Formula  Space group  System  Method  Remark  Maximum zone-center phonon frequency (no LO-TO splitting) [1/cm]
Ca₄LiP₃N₆  Im-3m  at the lattice parameters of LiCa₄B₃N₆  hybrid DFT (HSE06)  without LO-TO splitting  1320
ZnRbAs  P-6m2  -  vdW-DF3-opt2  without LO-TO splitting  229
Ni₂LaGe₂  I4/mmm  -  HSE12  without LO-TO splitting  235
Co3Si  P63/mmc  -2.4% uniaxial strain along [0001]  DFT (r2SCAN)  without LO-TO splitting  408
Ga₂InAl₂As₅  Cm  (010) biaxial strain, ε = -2.4%  hybrid DFT (HSE06)  without LO-TO splitting  380
ordered Sr₀.₅Ba₀.₅O₂  C2/m  -  DFT-PBEsol  without LO-TO splitting  921
LiZn2GaO4  I-42m  -  DFT (r2SCAN)  without LO-TO splitting  651
V2Pt  Fmmm  -  hybrid DFT (HSE06)  without LO-TO splitting  307
Al₂PdPt  Fm-3m  -  EAM (force field)  without LO-TO splitting  230
PdNi₂S₄  Cmmm  at 12 gigapascals  DFT-PBEsol  without LO-TO splitting  352
Ga₂IrSc  Cmcm  uniaxial strain ε = -1.5% along [010]  DFT (r2SCAN)  without LO-TO splitting  238
Mg2Hg2SSe3  P3m1  -3% biaxial strain in the (10-10) plane  hybrid DFT (HSE06)  without LO-TO splitting  358
AlGaYLa  Amm2  -  MACE-MPA-0 (machine-learned potential)  without LO-TO splitting  225
ordered Sr₀.₂₅Ca₀.₇₅O  Pm-3m  (001) biaxial strain, ε = +1%  r2SCAN+D3(BJ)-ATM  without LO-TO splitting  418
InCuHfSe3  Cmcm  -  DFT (r2SCAN)  without LO-TO splitting  213
Ga₃Ru₂  I4/mmm  -  hybrid DFT (HSE06)  without LO-TO splitting  252
C15 V₂Ta  Fd-3m  -  HISS  without LO-TO splitting  295
Mg₄RbP₂As  P4/mmm  [100] axis strained by +3.6%, remaining dimensions unchanged  DFT (LDA)  without LO-TO splitting  357
HgCdBeSe₃  Cm  -  PET-OMAD-S+D3(BJ) (machine-learned potential)  without LO-TO splitting  501
Al₂Sr₃As₃P  C2  [100] axis strained by +2.4%, remaining dimensions unchanged  hybrid DFT (HSE06)  without LO-TO splitting  389
ZnCaSrAs₂  Cmc2₁  (100) biaxial strain, ε = +0.8%  DFT-PBEsol  without LO-TO splitting  252
Sn₃Pb₇  C2/m  +2% biaxial strain in (001), no Poisson relaxation  PET-OMAD-S (machine-learned potential)  without LO-TO splitting  70
NbIr3Si4  R3  -  hybrid DFT (HSE06)  without LO-TO splitting  464
NbNiTe  P3m1  -  rVV10  without LO-TO splitting  219
RbCs₂AsF₆  Fm-3m  -  hybrid DFT (HSE06)  without LO-TO splitting  479
Hf₃S₅Te  P31m  -  rVV10  without LO-TO splitting  305
RhCdTlCl₆  P312  +1% biaxial strain in (10-10), no Poisson relaxation  hybrid DFT (HSE06)  without LO-TO splitting  315
K2TeCl4I2  I4/mmm  at 4.5 GPa  DFT-PBEsol  without LO-TO splitting  307
AlGa₂As₃  I-4m2  (001) biaxial strain, ε = +2%  DFT-PBEsol  without LO-TO splitting  360
L12 Ir₃Ti  Pm-3m  +2% biaxial strain in (111), no Poisson relaxation  DFT (r2SCAN)  without LO-TO splitting  196
Pb₂Ga₂KCs  P4mm  -  DFT (r2SCAN)  without LO-TO splitting  149
Ta3Ru  P4/mmm  -  hybrid DFT (HSE06)  without LO-TO splitting  206